We ran HSE06 on r²SCAN+rVV10 geometries on a free-standing (110) slab of tetragonal (P42/nmc) HfO2 with 4 cation layers (indexed on a 3.6 × 3.6 × 5.2 Å cell, in-plane lattice relaxed, with areas as cut, bare, held to its symmetry) (remark: not checked against measurements; keeps its phase only while its symmetry is held) and found that its surface energy per unit area (mean of both faces) is 2.0 J m-2, its E_rel (reference: bulk monoclinic P21/c) is 974.2 meV per cation and its magnitude of the vacuum-level step across the film is 0.00 eV.

We ran r²SCAN+rVV10 on a free-standing Hf0.5Zr0.5O2 slab (parent phase: monoclinic P21/c, orientation: (111), cation layers: 5) (Hf and Zr in alternate planes, with 3 NH3 taken up on each face per 49 Å² cell) (remark: not checked against measurements) and found that its surface energy per unit area (mean of both faces, relative to the crystal and free NH3 at 0 K) is 0.5 J m-2, its excess energy over the bulk monoclinic (P21/c) polymorph and free NH3 molecules at 0 K is 158.2 meV per cation and its E_ads per NH3 on the clean slab (negative if exothermic) is -1.148 eV.

We ran PBEsol on r²SCAN+rVV10 geometries on a free-standing (001) slab of tetragonal (P42/nmc) ZrO2 with 6 cation layers (indexed on a 3.6 × 3.6 × 5.2 Å cell, at +1.5% biaxial strain, bare) (remark: not checked against measurements; it may have no barrier to the lower form; only metastable) and found that its surface energy per unit area (mean of both faces, relative to the equally strained crystal) is 1.3 J m-2, its formation energy from unstrained monoclinic (P21/c) bulk is 472.1 meV per cation and its magnitude of the vacuum-level step across the film is 0.00 eV.